Computed values

- Sc4P2Se (R-3m, No. 166): DFT (r2SCAN) minimum scandium–phosphorus bond distance d_min 2.60 Å, minimum scandium–selenium bond distance d_min 2.77 Å
- Sr2InO3Br (P4/nmm, No. 129): r2SCAN+rVV10 minimum indium–oxygen bond distance d_min 2.07 Å, minimum strontium–oxygen bond distance d_min 2.34 Å, minimum indium–bromine bond distance d_min 3.19 Å
- thallium plutonium chloride Tl3PuCl6 (P2_1/c, No. 14): r2SCAN+rVV10 minimum plutonium–chlorine bond distance d_min 2.71 Å, minimum thallium–chlorine bond distance d_min 3.08 Å
- rubidium copper iron bromide RbCuFe2Br8 (C2/m, No. 12): r2SCAN+U+rVV10 minimum iron–bromine bond distance d_min 2.35 Å, minimum copper–bromine bond distance d_min 2.52 Å, minimum rubidium–bromine bond distance d_min 3.45 Å
- K2Mo3O10 (C2/c): DFT (r2SCAN) minimum molybdenum–oxygen bond distance d_min 1.71 Å, minimum potassium–oxygen bond distance d_min 2.71 Å
- Ba-Mg-Zn compound Ba3Mg4Zn4 (Immm, No. 71): DFT (r2SCAN) minimum magnesium–zinc bond distance d_min 2.91 Å, minimum barium–zinc bond distance d_min 3.39 Å
- Y5Ge3C (P6_3/mcm, No. 193): DFT (r2SCAN) minimum yttrium–carbon bond distance d_min 2.48 Å, minimum yttrium–germanium bond distance d_min 3.02 Å
- NiTi4O4(PO4)4 (P2_1/c, No. 14): r2SCAN+U minimum phosphorus–oxygen bond distance d_min 1.52 Å, minimum titanium–oxygen bond distance d_min 1.76 Å, minimum nickel–oxygen bond distance d_min 1.98 Å
- Ca2GeTe3 (Immm, No. 71): r2SCAN+rVV10 minimum germanium–tellurium bond distance d_min 3.04 Å, minimum calcium–tellurium bond distance d_min 3.11 Å
- niobium copper germanide Nb5Cu4Ge4 (I4/m, No. 87): DFT (r2SCAN) minimum copper–germanium bond distance d_min 2.38 Å, minimum niobium–germanium bond distance d_min 2.64 Å
- Li5GeP3 (P2_1/c, No. 14): DFT (r2SCAN) minimum germanium–phosphorus bond distance d_min 2.30 Å, minimum lithium–phosphorus bond distance d_min 2.48 Å
- indium rhodium fluoride InRhF6 (R-3, No. 148): DFT (r2SCAN) minimum rhodium–fluorine bond distance d_min 1.98 Å, minimum indium–fluorine bond distance d_min 2.08 Å